| crystal | space group | functional | result |
|---|---|---|---|
| CuFe3O6 | Ia-3 | r2SCAN+U | energy lowering from the most stable collinear to a non-collinear spin structure 0.0 meV per magnetic atom; stabilisation energy of non-collinear magnetic order at fixed crystal structure 0.0 meV per magnetic atom; stabilisation energy of non-coplanar magnetic order with respect to the lowest-energy planar or collinear order 0.0 meV per magnetic atom; energy gain ΔE of the lowest spin order identified, collinear or noncollinear, vs. the candidate's own order 2.3 meV per magnetic atom; net magnetic moment per magnetic atom with unconstrained spin directions 0.00 Bohr magnetons; net magnetization after relaxing the spin orientations 0.00 T |
| Mn2GaGe | I4mm | r2SCAN | energy lowering from the most stable collinear to a non-collinear spin structure 53.3 meV per magnetic atom; stabilisation energy of non-collinear magnetic order at fixed crystal structure 35.7 meV per magnetic atom; stabilisation energy of non-coplanar magnetic order with respect to the lowest-energy planar or collinear order 0.0 meV per magnetic atom; energy gain ΔE of the lowest spin order identified, collinear or noncollinear, vs. the candidate's own order 53.3 meV per magnetic atom; angle between moments on the nearest non-collinearly aligned neighbours 112 deg; net magnetic moment per magnetic atom with unconstrained spin directions 0.00 Bohr magnetons |
| FeCrO<sub>3</sub> | R3c | r2SCAN+U | energy lowering from the most stable collinear to a non-collinear spin structure 0.0 meV per magnetic atom; stabilisation energy of non-collinear magnetic order at fixed crystal structure 0.0 meV per magnetic atom; stabilisation energy of non-coplanar magnetic order with respect to the lowest-energy planar or collinear order 0.0 meV per magnetic atom; energy gain ΔE of the lowest spin order identified, collinear or noncollinear, vs. the candidate's own order 0.0 meV per magnetic atom; net magnetic moment per magnetic atom with unconstrained spin directions 0.00 Bohr magnetons; net magnetization after relaxing the spin orientations 0.00 T |
| Mn<sub>3</sub>C<sub>6</sub>N<sub>8</sub>S<sub>3</sub> | P-6 | r2SCAN+U+rVV10 | energy lowering from the most stable collinear to a non-collinear spin structure 7.5 meV per magnetic atom; stabilisation energy of non-collinear magnetic order at fixed crystal structure 7.9 meV per magnetic atom; stabilisation energy of non-coplanar magnetic order with respect to the lowest-energy planar or collinear order 0.0 meV per magnetic atom; energy gain ΔE of the lowest spin order identified, collinear or noncollinear, vs. the candidate's own order 7.5 meV per magnetic atom; angle between moments on the nearest non-collinearly aligned neighbours 120 deg; net magnetic moment per magnetic atom with unconstrained spin directions 0.00 Bohr magnetons |
| YOsO<sub>4</sub> | P2<sub>1</sub> | r2SCAN | energy lowering from the most stable collinear to a non-collinear spin structure 0.0 meV per magnetic atom; stabilisation energy of non-collinear magnetic order at fixed crystal structure 0.0 meV per magnetic atom; stabilisation energy of non-coplanar magnetic order with respect to the lowest-energy planar or collinear order 0.0 meV per magnetic atom; energy gain ΔE of the lowest spin order identified, collinear or noncollinear, vs. the candidate's own order 0.0 meV per magnetic atom; net magnetic moment per magnetic atom with unconstrained spin directions 0.00 Bohr magnetons; net magnetization after relaxing the spin orientations 0.00 T |
| MnNiCu<sub>2</sub>Al<sub>2</sub> | P4/mmm | r2SCAN | energy lowering from the most stable collinear to a non-collinear spin structure 5.8 meV per magnetic atom; stabilisation energy of non-collinear magnetic order at fixed crystal structure 5.0 meV per magnetic atom; stabilisation energy of non-coplanar magnetic order with respect to the lowest-energy planar or collinear order 0.0 meV per magnetic atom; energy gain ΔE of the lowest spin order identified, collinear or noncollinear, vs. the candidate's own order 6.8 meV per magnetic atom; angle between moments on the nearest non-collinearly aligned neighbours 80 deg; stabilization energy of the lowest collinear or noncollinear state relative to the ferromagnet 22 meV per magnetic atom |